Simulation summary

- Cl⁻ coordination to aqueous [SnCl₄(H₂O)₂] forming [SnCl₅(H₂O)]⁻ with loss of H₂O: DLPNO-CCSD(T)/CBS//B3LYP-D4 plus ωB97M-V/SMD solvation with no outer waters (remark: the same calculation in ωB97M-V/SMD missed its lab check; the method's mean absolute error on like measurements is 9.5 log units) lg K for complex formation at 25 °C 11.3
- 4H-silicon carbide, substitutional yttrium on the carbon site, 4H polytype, quasi-cubic (k) C site, charge +3, Y relaxed off the site, like an interstitial beside a vacancy, no free-carrier scattering, 1e20 defects/cm³, averaged over directions: HSE06 (partly with r²SCAN force constants) + T-matrix and Boltzmann transport (remark: the same calculation in r2SCAN missed its lab check on dopants that give free carriers; from a small supercell, whose images affect the defect strongly) κL (300 K, defect mass perturbation only) 188 W m⁻¹ K⁻¹
- Cl atom transfer from adsorbed SiCl₂F to the Si-terminated NbSi₂(10-12) surface, leaving SiClF*: rev-vdW-DF2 dTS(Si-Cl), breaking bond 2.44 angstrom, imaginary frequency of the transition state (magnitude, rigid slab) 59 1/cm, net Bader charge of the adsorbate at the transition state -0.64 e, ΔE_ZPE‡ for the forward reaction -0.01 eV
- wurtzite AlN with Ga on 8.33% of the cation sites and La on 8.33% of the cation sites, stress-free, one quasi-random Al40Ga4La4N48 cell, single domain: LDA (remark: not checked against measurements) piezoelectric coefficient e33 1.65 C m⁻², piezoelectric coefficient e31 -0.61 C m⁻², piezoelectric coefficient e15 -0.54 C m⁻², thin-film piezoelectric stress constant e31,f (clamped) -1.18 C m⁻²
- fcc gold, ruthenium–vacancy pair, in the lowest form on its migration path: RPBE (remark: a rival form or path lies close; the same calculation in PBEsol missed its lab check) defect relaxation volume -11.9 Å^3
- GaN (wurtzite), Li content 2.08% and Ti content 4.17% of cation sites, stress-free, one quasi-random Ga45Ti2LiN48 cell: r²SCAN+rVV10 average AIM (Bader) charge of Ga 1.67 e, average AIM (Bader) charge of Ti 2.05 e, average AIM (Bader) charge of Li 0.87 e, average AIM (Bader) charge of N -1.67 e
- bare W(110), reaction C6H13S* + H2 → HexSH + H* at a full inhibitor layer of hexanethiol (bound by HexSH → C6H13S* + ½ H2; 6.1 per nm²), 1.48 nm² cell: rev-vdW-DF2//r²SCAN+rVV10 (remark: r2SCAN+rVV10 missed its lab check on layers' densities and losses; the reference surface relaxed to a lower form) net reaction energy with reactants and products at infinite separation 1.95 eV
- O interstitial in amorphous In-Ga-O (In:Ga = 3:1): HSE06 (relaxed in HSE06) (remark: a learned potential made the glass; not checked against measurements, and a related check on crystals missed) std. dev. of the charge-state transition level ε(0/-2) over sites 0.15 eV, std. dev. of the charge-state transition level ε(0/-1) over sites 0.23 eV, std. dev. of the charge-state transition level ε(-1/-2) over sites 0.24 eV, SD over sites of the (0/-2) CTL above the VBM 0.12 eV, SD over sites of the (0/-1) CTL above the VBM 0.22 eV, SD over sites of the (-1/-2) CTL above the VBM 0.21 eV
- gaseous SnCl3(NCO)⁺, doublet, cation of: trichloro(isocyanato)tin: ωB97X-D3(BJ) Sn Hirshfeld charge 0.73 e, q_Hirshfeld per Cl atom -0.03 e, Hirshfeld charge on the isocyanato ligand 0.35 e, Hirshfeld spin population on the Sn atom 0.02, Hirshfeld Nα − Nβ for each Cl atom 0.00, Hirshfeld spin population on the isocyanato ligand 0.96
- gas-phase reaction CH2CHNH2 → CH2CHNH + H: r²SCAN-D4//PBE0-D3(BJ) heat of reaction, ΔH, at 298 K 351.4 kJ mol⁻¹
- Al₅Mo in R-3c, no. 167, Mo_Al antisite paired with an Al interstitial, lowest such form found: RPBE + dilute-defect thermodynamics with r²SCAN vibrations (remark: not checked against measurements) log10 of the equilibrium defect concentration per lattice site at 400 °C in the stoichiometric crystal -39.9, base-10 logarithm of the equilibrium number of defects per lattice site at 400 °C in off-stoichiometric material with 0.2 at.% excess aluminum -42.7, base-10 logarithm of the equilibrium number of defects per lattice site at 400 °C in off-stoichiometric material with 0.2 at.% excess molybdenum -30.0
- molybdenum disilicide, surface step with line direction [1-11] on the (110) plane, C11b structure, unreconstructed, one layer high, from the vicinal (4 3 -1) surface with terraces 13.7 Å wide, third lowest-energy edge termination in PBEsol at midway chemical potentials, whose least coordinated atom is Mo with 5 neighbours, with 1 fewer Si atom per period than the crystal and its terraces would have: PBEsol (remark: such dipoles came out smaller than the few measured ones) dipole moment per step-edge period μ_step (positive for a work function decrease) 0.460 D
- gaseous TaHCl4, name: tetrachlorohydridotantalum: ωB97M-V//ωB97X-D3(BJ) Ta 5d character of the excess-electron orbital in the relaxed anion 74 %, Cl 3p character of the excess-electron orbital in the relaxed anion 20 %, portion of the geometry-optimised anion's extra-electron orbital falling outside the shells occupied in the free atoms 6 %, √⟨r²⟩ of the excess-electron orbital at the anion's equilibrium structure 1.6 angstrom
- Ba₃Pt₄Al₄ in Cmcm, no. 63, r2SCAN structure, axes b < a < c: HSE06 resistivity–mean free path product for transport along a, constant-λ approximation 27.7 ×10⁻¹⁶ Ω m², product of bulk resistivity and electron mean free path for current along b, with constant mean free path 36.2 ×10⁻¹⁶ Ω m², resistivity–mean free path product for transport along c, constant-λ approximation 24.8 ×10⁻¹⁶ Ω m², resistivity scaling figure of merit ρλ (constant-λ approximation, from orientation-averaged σ) 28.8 ×10⁻¹⁶ Ω m²
- zinc-blende indium phosphide in F-43m, no. 216, substitutional arsenic on the indium site, in its lowest form at each charge: DD-r²SCAN relaxation volume at charge +2, Fermi level at the top of the valence band -4.9 Å^3, relaxation volume ΔV_rel of the +2 charge state, Fermi energy at the conduction band edge 23.2 Å^3, dΔE_f/dε for (001) in-plane biaxial strain (positive in tension), q = +2, εF = 0 at the VBM 20 meV/%, strain coefficient of the formation energy for uniaxial stress along [110], tension positive, charge state q = +2, EF = VBM 10 meV/%
- gaseous AlMe2(C2H4), name: (ethylene)dimethylaluminium: ωB97M-V//ωB97X-D3(BJ) (remark: not checked against measurements) IE_ad 6.19 eV
- amorphous SiO₂ with 4.1 OH/nm², reaction C6H4N3* + H* → benzotriazole at a full inhibitor layer of benzotriazole (bound by benzotriazole + OH* → C6H4N3* + H2O; 2.1 per nm²), 1.45 nm² cell: transition-state theory on optB88-vdW//r²SCAN+rVV10 (remark: r2SCAN+rVV10 missed its lab check on layers' densities and losses; one patch of a glass that a learned potential made; the slab has a lower form) Arrhenius desorption energy E_des of the gaseous product, T = 250 °C 0.99 eV, log10(k_des/s⁻¹) of the gaseous product at 250 °C 7.6
- RhF⁻ + F dissociation channel of electron attachment to an isolated RhF₂ molecule: B2GP-PLYP-D3(BJ)//ωB97X-D3(BJ) (remark: not checked against measurements; a ground state's spin is unsure) thermochemical threshold at 0 K 3.10 eV
- gas-phase EI fragmentation pathway SnCl₄(PH₃) + e⁻ → SnCl₃(PH₃) + Cl⁺ + 2e⁻: B2GP-PLYP-D3(BJ)//ωB97X-D3(BJ) (remark: not checked against measurements) thermochemical threshold at 0 K 16.27 eV
- the gas-phase ion-pair formation e⁻ + FeCp(SiH3)(CO) → Fe(SiH3)(CO)⁺ + Cp⁻ + e⁻: ωB97M-V//ωB97X-D3(BJ) (remark: not checked against measurements; a ground state's spin is unsure; spin-contaminated) thermochemical threshold at 0 K 8.92 eV
- an O vacancy near the interface of amorphous Al2O3 on amorphous InGaZnO4, 2.0 Å into the amorphous Al2O3 from interface 1, total charge +1, reaction: H in the O vacancy → the vacancy + H on a nearby anion: r2SCAN (remark: one path at one site in one model; the products have a lower arrangement; not checked against measurements) energy of the transition state relative to the final state 0.87 eV, reaction energy ΔEr (EFS − EIS) 1.41 eV
- gas-phase reaction Al(Me-amd)(CH3)2 → Al(Me-amd) + C2H6, Me-amd: N,N'-dimethylacetamidinate: optB88-vdW//PBE0-D3(BJ) (remark: not checked against measurements) heat of reaction, ΔH, at 298 K 171.2 kJ mol⁻¹
- polar orthorhombic (Pca21) Hf0.5Zr0.5O2 with Co on 6.25% of the cation sites and compensating vacancies on 3.12% of the O sites, stress-free, one quasi-random Hf15Zr15Co2O62 cell, uniform polarization reversal with the polar and spacer layers swapping roles: r2SCAN (remark: the same calculation in r2SCAN+rVV10 missed its lab check; real films switch at far lower fields) intrinsic Ec from the steepest slope of the path (forward) 10.0 MV/cm, backward-switching intrinsic Ec, from the steepest gradient of the energy–polarization path 4.9 MV/cm
- a-InZnO (In:Zn = 1:1), Zn atom (bonded to 4 O; 2.51 Å from the defect) at an O vacancy holding one H (charge +1; as H on metal; the missing O was bonded to 3 In and 1 Zn; nearest metals In at 2.0 Å, In at 2.3 Å, In at 2.5 Å, Zn at 2.6 Å and Zn at 2.6 Å): LAK on r²SCAN geometries (remark: such values missed their lab check; a learned potential made the glass) ⁶⁷Zn quadrupolar coupling constant C_Q 40.9 MHz